First-principles data

F_i in amorphous InGaZnO4 with a low mass density of 4.75 g/cm³, Fermi level at the conduction band minimum, against ½F2 by HISS (remark: a learned potential made the glass; not checked against measurements) => site-to-site standard deviation of the formation energy in charge state -1 0.28 eV
H_i in a-In-Ga-Zn-O (In:Ga:Zn = 3:1:2), Fermi level at the conduction band minimum, against ½H2 by hybrid DFT (HSE06) (remark: a learned potential made the glass; not checked against measurements) => site-to-site standard deviation of the formation energy in charge state +1 0.21 eV, width (standard deviation) of the distribution of formation energies over sites for charge -1 (hydride centers only at -1) 0.33 eV
Cl on O's site in amorphous In-Ga-Zn oxide (In:Ga:Zn = 1:2:1), Fermi level at the conduction band minimum, against ½Cl2 and ½O2 by hybrid DFT (HSE06) (remark: a learned potential made the glass; not checked against measurements) => site-to-site standard deviation of the formation energy in charge state +1 0.54 eV
Cl-doped amorphous In-Ga-O (one Cl_O, In:Ga = 1:2), Fermi level at the conduction band minimum, against ½Cl2 and ½O2 by hybrid DFT (HSE06) (remark: a learned potential made the glass; not checked against measurements; some of its traps are shallow in r2SCAN, and may ionise in a larger cell) => site-to-site standard deviation of the formation energy in charge state -1 0.63 eV